MgO (space group Fm-3m), B on Mg's site, charge +1, C3v symmetry, local vibrational mode: the 2nd highest of 3, mostly of atoms other than the defect's B | r2SCAN meta-GGA (remark: its lab check passed, but had no case like this) | ¹¹B→¹⁰B isotope shift of the harmonic frequency for the defect's B atom 2.2 1/cm
wurtzite-phase Al₀.₆₇Sc₀.₃₃N(0001) layer between two platinum (111) contacts held at the same potential, 8 cation planes thick, ordered alloy with zigzag chains of the rarer cation, fcc Pt strained to fit the film, abrupt single-domain model, with Ru in place of the metal of the electrode's first plane at its top interface, polarized away from the top interface | TASK on r2SCAN+rVV10 geometries (remark: not checked against measurements; an electrode reconstructed) | shift of the top interface's electron barrier from the unmodified interface's -0.34 eV
reaction Ru(chd)(CO)3* → Ru(chd)(CO)2* + CO* on Ru(10-15) precovered with 5.9 CO per nm², 1.69 nm² cell, chd: 1,3-cyclohexadiene | harmonic transition-state theory on r2SCAN+rVV10//rev-vdW-DF2 (remark: the same calculation in rev-vdW-DF2 missed its lab check on clean surfaces' barriers; any barrier to entering the layer is left out; may be too fast, as any rise to the separated fragments isn't counted) | log₁₀ of the reaction probability per gas-surface collision at 300 °C, without blocking by the layer 0.0
4H-SiC (space group No. 186), pair made of hydrogen in an interstitial position and a vanadium dopant on a silicon site, 4H polytype, charge -1, spin 1/2, on the hexagonal site of Si, about Cs symmetry, nucleus: Si with 4 C at 1.87 to 1.92 Å and 1 H at 1.92 Å, 2.98 Å from the atom with the most spin, mean of 2 alike | DD-PBE0 on HSE06 geometries (remark: a mean over unlike nuclei or directions; the isotropic part lacks core polarization) | isotropic ²⁹Si hyperfine parameter A_iso -27.3 MHz | ²⁹Si anisotropic HFCC A_aniso (A∥ = A_iso + 2A_aniso) -1.47 MHz
solid Ce(C13H32N3Si2)2(C6H16NSi) (C13H32N3Si2 has SMILES CC(C)N=C([N-]C(C)C)N([Si](C)(C)C)[Si](C)(C)C, C6H16NSi has SMILES CC(C)[N-][Si](C)(C)C), molecular crystal, space group P21/c, 4 formula units per primitive cell | r2SCAN+rVV10//rev-vdW-DF2 (remark: the same calculation in rev-vdW-DF2 missed its lab check on differences between like compounds) | static sublimation energy without vibrational contributions 179.0 kJ/mol | enthalpy of sublimation at 298 K, estimated as the static sublimation energy minus 2RT 174.0 kJ/mol
WOF₄* → WOF₃* + F* on I-precovered, Si-terminated tetragonal WSi₂(112) (5.6 I/nm²), 1.24 nm² cell | RPBE//rev-vdW-DF2 (remark: the layer has a lower arrangement that the search missed; the surface itself rearranges; the layer rearranges into a higher form than its reference, and a lower one may exist; may include a further rebuilding of the surface) | apparent activation barrier, referenced to the gas-phase reactant 1.97 eV
carbon-doped oxide (SiCOH) with one CH3 per Si (amorphous Si₂₂C₂₂O₃₃H₆₆ model), one NO molecule, at one cell's bottleneck, centred 1.57 Å from the nearest atom of the undisturbed glass, closest contact N to H 2.27 Å | rev-vdW-DF2 on r2SCAN+rVV10 geometries (remark: not checked against measurements; the glass is a bond-switching model; the search can miss sites where the gas takes an electron or reacts; what the saddle joins is unconfirmed; the top is approximate, as no saddle converged) | activation energy for permeation, from the gas phase to the top of the easiest path through the glass 0.41 eV | migration energy Em (deepest site to the peak of the lowest-barrier path across the glass) 0.63 eV
clean (010) face of orthorhombic NiSi (Pnma, shortest axis b), surface Si atom (bonded to 4 Ni and Si, and to Zr of the adsorbate; 0.2 Å above the adsorbate-free surface's top heavy atom) beside intact adsorbed ZrCp(NMe2)3, coverage 0.44 per nm² | RPBE ΔSCF on r2SCAN+rVV10 geometries (remark: its lab check passed, but had no case like this; the thin slab distorts; the surface is metastable, as it has a lower form; partly dissociated, with a bond stretched by over 18%) | Si 2p3/2 BE (vs. EF, one-point calibration to experiment) 98.92 eV | XPS chemical shift of Si 2p3/2 from the substrate component -0.76 eV